Simulation summary

Formula	Case	Method	Remark	Result
amorphous Si3N4 with 4.3 NH2 and 4.3 NH per nm²	reaction N-H* + HfCpCl3 → N-Hf(C5H5)Cl2* + HCl (HfCpCl3 = trichloro(cyclopentadienyl)hafnium), 1.16 nm² cell	HSE06-D3(BJ)//r²SCAN+rVV10	not checked against measurements; its edge-sharing tetrahedra may be unusually reactive; one patch of a glass that a learned potential made; the adsorbed by-product has given its proton to another atom; the slab has a lower form	reaction energy from the separated reactants to the adsorbed products -1.18 eV; energy cost of desorbing the volatile by-product 0.70 eV
splitting of chemisorbed CH3N into adsorbed CH3 and a nitrogen adatom on Si-terminated NbSi2(10-12)	-	RPBE//rev-vdW-DF2	not checked against measurements; the surface itself rearranges	ΔE_rxn (species adsorbed separately) -0.29 eV
reaction Ni(tmeda)Cl2* + SiCl3* → Ni(tmeda)Cl* + SiCl4* on Ni/Si-terminated NiSi(111)	tmeda: tetramethylethylenediamine	optB88-vdW//rev-vdW-DF2	this method puts whole depositions too far uphill	ΔE_rxn (species adsorbed separately) -0.42 eV
dissociation of adsorbed SiCl2(CH3)2 into adsorbed SiCl(CH3)2 and Cl on Cu(111)	-	rev-vdW-DF2	not checked against measurements	ΔE_rxn (species adsorbed separately) -0.33 eV
the reaction SiH2F2* → SiH2F* + F* on Si-terminated PtSi(011) (axes b < a < c)	-	optB88-vdW//rev-vdW-DF2	not checked against measurements	ΔE_rxn (species adsorbed separately) -1.01 eV
SiH3I(ads) → SiH2I(ads) + H(ads) on CoSi(100) with mixed Co/Si termination	-	RPBE//rev-vdW-DF2	not checked against measurements	ΔE_rxn (species adsorbed separately) -0.16 eV
the reaction CHNH2* → NH2* + CH* on Mo/Si-terminated tetragonal MoSi2(110)	-	RPBE//rev-vdW-DF2	not checked against measurements	ΔE_rxn (species adsorbed separately) -1.31 eV
amorphous SiO2 with one OH group to six Si (modelled as Si36O75H6)	reaction Si-OH + HCl → Si-Cl + H2O of one molecule with one Si-OH bond, at one 1.62 Å bond picked for a low transition state, with the attacked Si bonded to 4 O, and the leaving O to 1 H and 1 Si at an angle of 118° to the bond	PBE0-D3(BJ) on r²SCAN+rVV10 geometries	the same calculation in r2SCAN+rVV10 missed its lab check on reaction energies; the glass is a bond-switching model	final-state energy relative to the free reactant molecule and pristine glass (by-product in the gas phase, negative if exoergic) 0.07 eV
reaction CH3C(CH)N* + O* → CH3C(C)N* + OH* on the Co(0001) surface	-	optB88-vdW//rev-vdW-DF2	not checked against measurements	ΔE_rxn (species adsorbed separately) 0.39 eV
dissociation of adsorbed RhH(PF3) into adsorbed Rh(PF3) and H on Rh(111)	-	RPBE//rev-vdW-DF2	this method puts whole depositions too far uphill; a ligand is bound by another atom than usual	ΔE_rxn (species adsorbed separately) -0.04 eV
the reaction Ti(CH3NCH2)* → Ti* + CH3NCH2* on Si-terminated TiSi(210) (axes b < c < a)	-	rev-vdW-DF2	this method puts whole depositions too far uphill	ΔE_rxn (species adsorbed separately) 0.77 eV
bare ruthenium(0001)	reaction EtOH → C2H5O* + H* (by C-H scission; EtOH = ethanol), 1.01 nm² cell	optB88-vdW//r²SCAN+rVV10	not checked against measurements	reaction energy from the separated reactants to the adsorbed products -0.89 eV
the reaction (CH3)3CNH* → (CH3)3CN* + H* on Si-terminated tetragonal WSi2(112)	-	rev-vdW-DF2	not checked against measurements	ΔE_rxn (species adsorbed separately) -0.16 eV
the reaction SiH3Cl* → SiH3* + Cl* on Si-terminated C54-TiSi2(111)	-	optB88-vdW//rev-vdW-DF2	not checked against measurements; a pose with a barely broken bond is lower	ΔE_rxn (species adsorbed separately) -0.26 eV
surface-fluorinated bixbyite-type Y2O3(111) with 3.1 F atoms/nm² in bridging positions	etch step HF(g) → F (on 3 Y) + H (on 1 O) (HF splitting its H-F bond, starting over Y and O), 1.94 nm² cell	RPBE//r²SCAN+rVV10	not checked against measurements	E(product) − E(separated reactants) -1.83 eV
Cl abstraction from adsorbed SiCl3OC(CH3)(CHC(CH3)(O)), giving SiCl2OC(CH3)(CHC(CH3)(O))* + Cl*, on Si-terminated CoSi2(111)	-	RPBE//rev-vdW-DF2	not checked against measurements; a lower, chelated state may have been missed	ΔE_rxn (species adsorbed separately) -0.51 eV
reaction MoF6* + Al* → MoF5* + AlF* on the Mo(110) surface	-	optB88-vdW//rev-vdW-DF2	this method puts whole depositions too far uphill; an adsorbed state has a lower form, perhaps behind a barrier	ΔE_rxn (species adsorbed separately) -2.48 eV
amorphous SiCN:H dielectric whose H atomic fraction is 39% (represented by Si36N22C28H54)	reaction Si-C + HBr → Si-Br + H-C of one molecule with one Si-C bond, at one 1.91 Å bond picked as typical, with the attacked Si bonded to 1 N and 3 C, and the leaving C to 4 Si at angles of 99°, 102° and 108° to the bond	rev-vdW-DF2 on r²SCAN+rVV10 geometries	the same calculation in r2SCAN+rVV10 missed its lab check on reaction energies; the glass is a bond-switching model; the molecule splits at another bond first	net reaction energy E_rxn (reference: molecule in vacuum and empty glass matrix, negative values favorable) 0.38 eV
the reaction Al(N(CH3)2)3Cl* → Al(N(CH3)2)3* + Cl* on Al-terminated γ-TiAl(110)	-	optB88-vdW//rev-vdW-DF2	this method puts whole depositions too far uphill	ΔE_rxn (species adsorbed separately) 0.20 eV
OH-terminated a-MoO3 (4.1 OH/nm²) as a model for molybdenum native oxide	reaction O-H* + HfCl4 → O-HfCl3* + HCl at a full inhibitor layer of 3-hexyne (bound by hexyne + H* → C6H11*; 2.7 per nm²), less one molecule per cell,, 1.46 nm² cell	optB88-vdW//r²SCAN+rVV10	not checked against measurements; a surface atom is drawn up, over an unknown barrier; one patch of a glass that a learned potential made	reaction energy to the fully separated products, referenced to the separated reactants -0.16 eV
Ta(CH3O)2* + H* -> Ta(CH3O)* + CH3OH* step on the Si-terminated TaSi2(10-12) slab	-	optB88-vdW//rev-vdW-DF2	this method puts whole depositions too far uphill	ΔE_rxn (species adsorbed separately) 1.03 eV
otherwise clean Si(001)-2×1 at ε∥ = +1.5%	reaction SiH2Cl* → SiH2* + Cl* (decomposition of an adsorbed fragment; the group's Cl moves to a surface Si atom that is three or more bonds from its site, and its Si atom bonds to a surface Si atom that is two bonds from its site) at the two atoms of one dimer (Si-SiH2Cl and Si-Cl), 2.44 nm² cell	HSE06-D3(BJ)//r²SCAN+rVV10	not checked against measurements; a bare dimer is flat rather than buckled in some state; on this stretched face a flat dimer may be lower	reaction energy to the product, at the best site found -0.83 eV
cyclo[C(CCH3)CHCHCHCH]_ads → cyclo[C(CCH3)CCHCHCH]_ads + H_ads at the Al/Ni-terminated NiAl(110) surface	-	optB88-vdW//rev-vdW-DF2	not checked against measurements	ΔE_rxn (species adsorbed separately) 0.01 eV
unrelaxed (coherent) Si0.5Ge0.5(001)-(2×1) layer with the in-plane lattice of Si, −2.0% strain, H-terminated surface	reaction H* + H* → H2(g) (recombinative desorption) at neighbouring atoms of two dimers in one row (Si-H and Si-H), 2.36 nm² cell	r²SCAN+rVV10	not checked against measurements; one random arrangement of the alloy	reaction energy to the separated products 2.37 eV; surface reaction energy excluding product desorption 2.33 eV; energy needed to release the adsorbed product into the gas phase 0.04 eV